Computed values

bare anatase TiO2(101), one impact of a neutral 25 eV Ar atom, incident normal to the surface, aimed at a point 0.1 Å from the highest Ti atom, on a line 1.58 Å from O at the top and 0.10 Å from Ti 0.9 Å under the top, slab at 0 K, depths below the host's highest atom, with negative values above it by r2SCAN molecular dynamics (remark: one trajectory, not a mean) => kinetic energy of the substrate at t = 45.8 fs 13.68 eV, kinetic energy of the substrate at t = 62.7 fs 12.60 eV, kinetic energy of the substrate at t = 79.3 fs 9.77 eV, kinetic energy of the substrate at t = 96 fs 7.72 eV, kinetic energy of the substrate at t = 114.4 fs 7.79 eV, kinetic energy of the substrate at t = 157.3 fs 8.78 eV